Computed values

MgAgCd (I4mm) by PBEsol => total magnetic moment per atom 0.0 μ_B/atom
BaPdP2 (Cmcm) by r2SCAN => total magnetic moment per atom 0.0 μ_B/atom
Rb3V5O14 (P31m) by r2SCAN+rVV10 => total magnetic moment per atom 0.0 μ_B/atom
K4H3(OH) (Amm2) by rev-vdW-DF2 => total magnetic moment per atom 0.0 μ_B/atom
MgWB4 (P6/mmm) by r2SCAN => total magnetic moment per atom 0.0 μ_B/atom
RbReO2Cl4 (P1) by r2SCAN => total magnetic moment per atom 0.0 μ_B/atom
Hg3PoF6 (P1) by rev-vdW-DF2 => total magnetic moment per atom 0.0 μ_B/atom
ThTe2Br2 (C2/m) by r2SCAN+rVV10 => total magnetic moment per atom 0.0 μ_B/atom